{"formula": "reaction H2* + Cl* → HCl* + H* on Ru/Si-terminated CsCl-type RuSi(110)", "xc": "harmonic transition-state theory on r2SCAN+rVV10//rev-vdW-DF2", "remark": "the same calculation in rev-vdW-DF2 missed its lab check on barriers", "log10 of the forward rate constant in s⁻¹ (200 °C, per site at unit coverages)": 4.4, "log10 of the forward rate constant in s⁻¹ (300 °C, per site at unit coverages)": 5.8, "log10 of the forward rate constant in s⁻¹ (400 °C, per site at unit coverages)": 6.8, "log10 of the backward rate constant in s⁻¹ (300 °C, per site at unit coverages)": 10.7}
{"formula": "single Li atom on freestanding 1T-HfS₂ monolayer with two S vacancies at nearest sites on opposite faces", "case": "at the transition state for crossing the sheet", "xc": "r2SCAN+rVV10", "distance from the sheet's mid-plane [Å]": 0.22, "Bader charge of Li [e]": 0.88, "shortest Li-S distance [Å]": 2.34, "shortest Li-Hf distance [Å]": 2.81, "deformation energy of the sheet [eV]": 1.58}
{"formula": "bare amorphous HfO2", "case": "MoO2Cl2 adsorbed on a full inhibitor layer of (dimethylamino)trimethylsilane (bound by SiMe3(NMe2) → SiC3H9* + C2H6N*; 0.8 per nm²), 1.19 nm² cell", "xc": "optB88-vdW//r2SCAN+rVV10", "remark": "not checked against measurements; includes a rearrangement of the surface; one patch of a glass that a learned potential made", "molecular adsorption energy (negative if bound) [eV]": -1.49}
{"formula": "gaseous ICN⁺", "case": "doublet, cation of: cyanogen iodide", "xc": "ωB97X-D3(BJ)", "Hirshfeld charge on the I atom [e]": 0.89, "Hirshfeld charge on the C atom [e]": 0.09, "Hirshfeld charge on the N atom [e]": 0.02, "Hirshfeld spin population on the I atom": 0.71, "Hirshfeld spin population on the C atom": -0.01, "Hirshfeld spin population on the N atom": 0.30}
{"formula": "wurtzite ZnO", "sg": "P63mc", "case": "vacancy of Zn, charge 0, spin 1, about Cs symmetry, nucleus: Zn with 4 O at 1.94 to 2.00 Å, 2.0 Å from the atom with the most spin, mean of 2 alike, the lower in isotropic coupling's size of 2 such", "xc": "HSE", "remark": "the isotropic part lacks core polarization", "isotropic ⁶⁷Zn hyperfine coupling a [MHz]": -8.91, "axial ⁶⁷Zn hyperfine coupling b (A∥ = a + 2b) [MHz]": -0.81}
{"formula": "gas-phase electron-impact dissociative ionization e + B₂Cl₄ → BCl₂⁺ + BCl₂ + 2e", "case": "parent molecule: diboron tetrachloride", "xc": "r2SCAN-D4//ωB97X-D3(BJ)", "remark": "not checked against measurements", "thermochemical threshold energy at 0 K [eV]": 11.42}
{"formula": "bare MgO(100) surface", "case": "surface Mg atom (bonded to 5 O, and to N of the adsorbate; 0.2 Å above the adsorbate-free surface's top heavy atom; one of 3 alike) beside intact adsorbed Ti(NMe2)4, surface concentration Γ = 0.71 nm⁻²", "xc": "PBEsol ΔSCF on r2SCAN+rVV10 geometries", "remark": "its lab check passed, but had no case like this; its calibration, in a metal, may not carry over", "core-level Mg 2p3/2 binding energy (from the vacuum level of the adsorbate-free surface, calibrated to one measured line) [eV]": 53.35}
{"formula": "180° ferroelectric domain wall lying in the (101̄0) plane of wurtzite MgTe", "case": "zigzag IDB*, +3% biaxial strain in the c-plane", "xc": "HSE06 on r2SCAN+rVV10 geometries", "remark": "not checked against measurements", "wall energy [mJ/m²]": 46.9, "barrier for the whole wall to move one step [mJ/m²]": 120.0}
{"formula": "amorphous InGaZnO4 with 6.9 OH per nm²", "case": "surface Ga atom (bonded to 5 O; 4.4 Å below the adsorbate-free surface's top heavy atom) beside the adsorbed product of the step O-AlMeCl* + H2O → O-AlCl(OH)* + CH4 (earlier: AlMe2Cl monomer binds at O-H and loses Me as CH4), coverage 0.86 per nm²", "xc": "HSE06 ΔSCF on r2SCAN+rVV10 geometries", "remark": "its lab check passed, but had no case like this; one small patch, and a learned potential made the glass; the surface is metastable, as it has a lower form; its calibration, in a metal, may not carry over; the product may have lower forms", "core-level Ga 2p3/2 binding energy (from the vacuum level of the adsorbate-free surface, calibrated to one measured line) [eV]": 1122.14}
{"formula": "CH2C(C)C(CH2)CH2 adsorbed on Ru(10-15)", "xc": "optB88-vdW//rev-vdW-DF2", "remark": "the same calculation in rev-vdW-DF2 missed its lab check", "formation energy (against CH4(g) and H2(g)) [eV]": 4.25}
{"formula": "the gas-phase dissociative ionization e⁻ + GeMe2Br → GeMeBr⁺ + CH3 + 2 e⁻", "xc": "r2SCAN-D4//ωB97X-D3(BJ)", "remark": "not checked against measurements", "thermochemical threshold energy at 0 K [eV]": 10.20}
{"formula": "bare W(110) slab", "case": "reaction Mo(cht)(CO)3 → C10H7MoO3* + H* (by C-H scission; Mo(cht)(CO)3 = tricarbonyl(cycloheptatriene)molybdenum) at a full inhibitor layer of trimethoxy(propyl)silane (bound by Si(nPr)(OMe)3 → SiC5H13O2* + CH2O* + ½ H2; 2.0 per nm²), slab cell with a surface area of 1.48 nm²", "xc": "r2SCAN+rVV10", "remark": "an unconfirmed saddle; the inhibitors move aside, over an unknown barrier", "Bader charge of the reacting W atom at the transition state [e]": 0.27, "Bader charge of the reacting C atom at the transition state [e]": -0.16, "Bader charge of the reacting H atom at the transition state [e]": -0.20}